H-terminated Ge(100)-(2×1) (one H per dimer atom), etch step (*Ge)2(*GeH)GeH + HF(g) + H2O(g) → (*Ge)2GeHF + *GeH2 + H2O(g) (HF breaking the Ge-Ge dimer bond, with H2O as the proton's relay), 1.28 nm² cell / transition-state theory on HSE06-D3(BJ)//r2SCAN+rVV10 with a ωB97M-V cluster correction (remark: r2SCAN+rVV10 missed its lab check on barriers) / log10 of the rate constant of crossing the barrier in s⁻¹ (from the adsorbed state, 25 °C): -14.1 / log10 of the rate constant of crossing the barrier in s⁻¹ (from the adsorbed state, 250 °C): -3.0 / log10 of the rate constant of crossing the barrier in s⁻¹ (from the adsorbed state, 600 °C): 2.8
α-cristobalite SiO2(101) terminated by 4.9 non-geminal single silanol groups per nm², reaction O-Sn(NMe2)3* + OH → O-Sn(NMe2)2(OH)* + NMe2 (ligand's substitution by a radical; following O-H* + Sn(NMe2)4 → O-Sn(NMe2)3* + HNMe2; the grafted Sn is bonded to one O of the surface), 1.63 nm² cell / transition-state theory on ωB97M-V//r2SCAN+rVV10 (remark: not checked against measurements; an electron probably moves on adsorption; the products lie above the transition state; the saddle may be that of another motion; the surface has already gained unpaired spins) / log10 of the rate constant of crossing the barrier in s⁻¹ (from the adsorbed state, 100 °C): 9.1 / log10 of the rate constant of crossing the barrier in s⁻¹ (from the adsorbed state, 200 °C): 9.8 / log10 of the rate constant of crossing the barrier in s⁻¹ (from the adsorbed state, 300 °C): 10.3 / log10 of the rate constant of crossing the barrier in s⁻¹ (from the adsorbed state, 400 °C): 10.6
hydroxylated α-Al2O3(0001), with 15.3 bridging OH per nm², reaction O-H* + O-SiH2(NHtBu)* → (O)2SiH2* + tBuNH2 (later ligand exchange; following O-H* + SiH2(NHtBu)2 → O-SiH2(NHtBu)* + tBuNH2; the grafted Si is bonded to one O of the surface), 1.37 nm² cell / transition-state theory on rev-vdW-DF2//r2SCAN+rVV10 (remark: r2SCAN+rVV10 missed its lab check on barriers; a higher saddle may lie on the way) / log10 of the rate constant of crossing the barrier in s⁻¹ (100 °C): 3.0 / log10 of the rate constant of crossing the barrier in s⁻¹ (200 °C): 4.9 / log10 of the rate constant of crossing the barrier in s⁻¹ (300 °C): 6.2 / log10 of the rate constant of crossing the barrier in s⁻¹ (400 °C): 7.1
clean Pt(111), reaction Cl* + SiMe3* → SiMe3Cl (ligand's removal by a reducing agent's fragment; following SiMe3Cl → SiMe3* + Cl*; the grafted Si is bonded to one Pt of the surface), 1.07 nm² cell / transition-state theory on RPBE//r2SCAN+rVV10 (remark: not checked against measurements; its electronic state is in doubt) / log10 of the rate constant of crossing the barrier in s⁻¹ (100 °C): -1.8 / log10 of the rate constant of crossing the barrier in s⁻¹ (200 °C): 1.2 / log10 of the rate constant of crossing the barrier in s⁻¹ (300 °C): 3.2 / log10 of the rate constant of crossing the barrier in s⁻¹ (400 °C): 4.6
H-terminated Si(001)-(2×1) with nonrebonded SB steps, reaction Si3H8(g) + H* → Si2H5* + SiH4(g) (exchange with a surface group; the molecule's Si atom gives one of its own H atoms to the leaving group, and takes the surface's) at a surface Si atom at a step's edge, 4.73 nm² cell / transition-state theory on ωB97M-V//r2SCAN+rVV10 with a CCSD(T) cluster correction (remark: not checked against measurements) / log10 of the rate constant of crossing the barrier in s⁻¹ (from the adsorbed state, 800 °C): 4.1 / log10 of the rate constant of crossing the barrier in s⁻¹ (from the adsorbed state, 1000 °C): 5.4
(111) surface of CaF2, ligand transfer F* + AlCl(CH3)2 → Cl* + AlF(CH3)2, which hands Cl to a top Ca atom (originally bonded to 7 F), 1.52 nm² cell / transition-state theory on r2SCAN+rVV10 (remark: this method missed its lab check on barriers; a higher saddle may lie on the way; a lower path may exist; the products lie above the transition state) / log10 of the rate constant of crossing the barrier in s⁻¹ (from the adsorbed state, 150 °C): 1.7 / log10 of the rate constant of crossing the barrier in s⁻¹ (from the adsorbed state, 250 °C): 3.8 / log10 of the rate constant of crossing the barrier in s⁻¹ (from the adsorbed state, 350 °C): 5.2
hydroxylated β-Ga2O3(010), with 5.8 terminal OH and 5.8 bridging OH per nm², reaction O-GaMe2* + N2O → O-GaMe(OMe)* + N2 (oxidant's insertion; following O-H* + GaMe3 → O-GaMe2* + CH4; the grafted Ga is bonded to one O and one OH of the surface), 1.37 nm² cell / transition-state theory on ωB97M-V//r2SCAN+rVV10 (remark: not checked against measurements) / log10 of the rate constant of crossing the barrier in s⁻¹ (from the adsorbed state, 300 °C): -7.5 / log10 of the rate constant of crossing the barrier in s⁻¹ (from the adsorbed state, 400 °C): -4.4
Si(001) surface with a 2×1 surface unit cell and Cl termination, reaction SiCl2(g) + Cl* → SiCl3* (insertion in a surface bond) at a surface Ge atom next to Si, 2.36 nm² cell / transition-state theory on rev-vdW-DF2//r2SCAN+rVV10 (remark: not checked against measurements) / log10 of the rate constant of crossing the barrier in s⁻¹ (from the adsorbed state, 800 °C): 10.6
hydroxyl-covered (0001) face of hexagonal La2O3 with an areal density of 10.0 OH nm⁻², reaction O-Hf(NEtMe)3* + H2O → O-Hf(NEtMe)2(OH)* + HNEtMe (co-reactant's ligand exchange; following O-H* + Hf(NEtMe)4 → O-Hf(NEtMe)3* + HNEtMe; the grafted Hf is bonded to one O and one OH of the surface), 1.20 nm² cell / transition-state theory on r2SCAN+rVV10 (remark: this method missed its lab check on barriers; the barrier may be largely the molecule's release from another site) / log10 of the rate constant of crossing the barrier in s⁻¹ (from the adsorbed state, 100 °C): 10.1 / log10 of the rate constant of crossing the barrier in s⁻¹ (from the adsorbed state, 200 °C): 10.6 / log10 of the rate constant of crossing the barrier in s⁻¹ (from the adsorbed state, 300 °C): 11.0 / log10 of the rate constant of crossing the barrier in s⁻¹ (from the adsorbed state, 400 °C): 11.3
clean Al(111), reaction Cl* + SiMe3* → SiMe3Cl (ligand's removal by a reducing agent's fragment; following SiMe3Cl → SiMe3* + Cl*; the grafted Si is bonded to one Al of the surface), 1.10 nm² cell / transition-state theory on RPBE//r2SCAN+rVV10 (remark: not checked against measurements) / log10 of the rate constant of crossing the barrier in s⁻¹ (100 °C): -3.9 / log10 of the rate constant of crossing the barrier in s⁻¹ (200 °C): -0.5 / log10 of the rate constant of crossing the barrier in s⁻¹ (300 °C): 1.7 / log10 of the rate constant of crossing the barrier in s⁻¹ (400 °C): 3.2
clean Si(001)-2×1, with one Sn atom just under the site, reaction SiH3CH3(g) → SiH2CH3* + H* (dissociative adsorption) at the two atoms of one dimer (bare Si and bare Si), 2.36 nm² cell / transition-state theory on HSE06-D3(BJ)//r2SCAN+rVV10 (remark: r2SCAN+rVV10 missed its lab check on barriers) / log10 of the rate constant of crossing the barrier in s⁻¹ (from the adsorbed state, 800 °C): 10.6 / log10 of the rate constant of crossing the barrier in s⁻¹ (from the adsorbed state, 1000 °C): 10.9
NH2/NH-terminated β-Si3N4(0001) (6.0 NH2 nm⁻², 6.0 NH nm⁻²), reaction N-H* + CoCp2 → N-Co(C5H5)* + CpH (first ligand exchange), 1.50 nm² cell / transition-state theory on HSE06-D3(BJ)//r2SCAN+rVV10 (remark: r2SCAN+rVV10 missed its lab check on barriers; a spin crossing wasn't calculated; its electronic state is in doubt) / log10 of the rate constant of crossing the barrier in s⁻¹ (from the adsorbed state, 100 °C): -13.8 / log10 of the rate constant of crossing the barrier in s⁻¹ (from the adsorbed state, 200 °C): -8.3 / log10 of the rate constant of crossing the barrier in s⁻¹ (from the adsorbed state, 300 °C): -4.7 / log10 of the rate constant of crossing the barrier in s⁻¹ (from the adsorbed state, 400 °C): -2.2
GaN(0001) with co-adsorbed H on surrounding sites, reaction NH2* + H* → NH3(g) (recombinative desorption) at two neighbouring top atoms (Ga-NH2 and Ga-H), H on three top atoms in four, 1.05 nm² cell / transition-state theory on RPBE//r2SCAN+rVV10 (remark: r2SCAN+rVV10 missed its lab check on barriers; the products lie above the transition state; the surface rearranged as it relaxed) / log10 of the rate constant of crossing the barrier in s⁻¹ (700 °C): 6.8 / log10 of the rate constant of crossing the barrier in s⁻¹ (900 °C): 8.0 / log10 of the rate constant of crossing the barrier in s⁻¹ (1100 °C): 8.9
hydrogen-terminated GaN(0001) surface, reaction H* + H* → H2(g) (recombinative desorption) at two neighbouring top atoms (Al-H and Ga-H), H on three top atoms in four, 1.05 nm² cell / transition-state theory on HSE06-D3(BJ)//r2SCAN+rVV10 (remark: r2SCAN+rVV10 missed its lab check on barriers; the products lie above the transition state) / log10 of the rate constant of crossing the barrier in s⁻¹ (700 °C): 2.9 / log10 of the rate constant of crossing the barrier in s⁻¹ (900 °C): 4.7 / log10 of the rate constant of crossing the barrier in s⁻¹ (1100 °C): 6.1
hydroxylated monoclinic HfO2(-111) surface with terminal and bridging OH densities of 2.3 and 2.3 nm⁻², respectively, reaction Mo(CO)6 → Mo(CO)5* + CO (neutral ligand's displacement), 1.31 nm² cell / transition-state theory on rev-vdW-DF2//r2SCAN+rVV10 (remark: not checked against measurements; a more strongly bound state lies off this path; the barrier may be largely the molecule's release from another site) / log10 of the rate constant of crossing the barrier in s⁻¹ (from the adsorbed state, 100 °C): -2.7 / log10 of the rate constant of crossing the barrier in s⁻¹ (from the adsorbed state, 200 °C): 0.6 / log10 of the rate constant of crossing the barrier in s⁻¹ (from the adsorbed state, 300 °C): 2.7 / log10 of the rate constant of crossing the barrier in s⁻¹ (from the adsorbed state, 400 °C): 4.2
W(110) with 3.5×10¹⁴ O/cm² on its terrace, etch step *WO + *O → WO2(g) (the W is an adatom, and takes O from the terrace), 1.13 nm² cell / transition-state theory on rev-vdW-DF2//r2SCAN+rVV10 (remark: not checked against measurements; the products lie above the transition state) / log10 of the rate constant of crossing the barrier in s⁻¹ (25 °C): 4.5 / log10 of the rate constant of crossing the barrier in s⁻¹ (250 °C): 8.2 / log10 of the rate constant of crossing the barrier in s⁻¹ (600 °C): 10.1
(100) surface of HfF4, ligand transfer F* + Hhfac → hfac* + HF, which hands hfac to a top Hf atom (originally bonded to 6 F), 1.52 nm² cell / transition-state theory on r2SCAN+rVV10 (remark: this method missed its lab check on barriers; the products lie above the transition state) / log10 of the rate constant of crossing the barrier in s⁻¹ (from the adsorbed state, 150 °C): 6.5 / log10 of the rate constant of crossing the barrier in s⁻¹ (from the adsorbed state, 250 °C): 7.7 / log10 of the rate constant of crossing the barrier in s⁻¹ (from the adsorbed state, 350 °C): 8.5
Nb(110) with 7.3 F per nm² on its terrace, etch step *NbF4 + *F → NbF5(g) (the Nb is an adatom, and takes F from the terrace), 1.23 nm² cell / transition-state theory on r2SCAN+rVV10 (remark: not checked against measurements; a higher saddle may lie on the way; the products lie above the transition state) / log10 of the rate constant of crossing the barrier in s⁻¹ (25 °C): -0.1 / log10 of the rate constant of crossing the barrier in s⁻¹ (250 °C): 5.4 / log10 of the rate constant of crossing the barrier in s⁻¹ (600 °C): 8.4
clean Co(0001), reaction MoCl3* → MoCl2* + Cl* (further dissociation; following MoCl5 → MoCl4* + Cl* and then MoCl4* → MoCl3* + Cl*; the grafted Mo is bonded to five Co of the surface), 0.84 nm² cell / transition-state theory on RPBE//r2SCAN+rVV10 (remark: not checked against measurements; the reference surface isn't in its lowest form) / log10 of the rate constant of crossing the barrier in s⁻¹ (from the start of the path, 100 °C): 10.8 / log10 of the rate constant of crossing the barrier in s⁻¹ (from the start of the path, 200 °C): 11.2 / log10 of the rate constant of crossing the barrier in s⁻¹ (from the start of the path, 300 °C): 11.5 / log10 of the rate constant of crossing the barrier in s⁻¹ (from the start of the path, 400 °C): 11.7
MgCl2(10-14), ligand transfer Cl* + Sn(acac)2 → acac* + SnCl(acac), which hands acac to a top Mg atom (originally bonded to 5 Cl), 1.56 nm² cell / transition-state theory on RPBE//r2SCAN+rVV10 (remark: r2SCAN+rVV10 missed its lab check on barriers; a lower path may exist; the products lie above the transition state) / log10 of the rate constant of crossing the barrier in s⁻¹ (from the adsorbed state, 150 °C): 2.6 / log10 of the rate constant of crossing the barrier in s⁻¹ (from the adsorbed state, 250 °C): 4.4 / log10 of the rate constant of crossing the barrier in s⁻¹ (from the adsorbed state, 350 °C): 5.7
H-terminated Si(001)-(2×1) with one subsurface P atom directly below the reaction site, reaction Si2H6(g) + H* → SiH3* + SiH4(g) (exchange with a surface group; the molecule's Si atom gives one of its own H atoms to the leaving group, and takes the surface's) at a surface Si atom, 2.36 nm² cell / transition-state theory on HSE06-D3(BJ)//r2SCAN+rVV10 (remark: not checked against measurements; its electronic state is in doubt) / log10 of the rate constant of crossing the barrier in s⁻¹ (from the adsorbed state, 800 °C): 4.0 / log10 of the rate constant of crossing the barrier in s⁻¹ (from the adsorbed state, 1000 °C): 5.4
OH-terminated amorphous InGaZnO4 (6.9 OH/nm²), reaction O-H* + O-GaMe2* → (O)2GaMe* + CH4 (later ligand exchange; following O-H* + GaMe3 → O-GaMe2* + CH4; the grafted Ga is bonded to two O of the surface), 1.16 nm² cell / transition-state theory on r2SCAN+rVV10 (remark: this method missed its lab check on barriers; one patch of a glass that a learned potential made; other bonds change too) / log10 of the rate constant of crossing the barrier in s⁻¹ (100 °C): -5.0 / log10 of the rate constant of crossing the barrier in s⁻¹ (200 °C): -1.2 / log10 of the rate constant of crossing the barrier in s⁻¹ (300 °C): 1.2 / log10 of the rate constant of crossing the barrier in s⁻¹ (400 °C): 2.9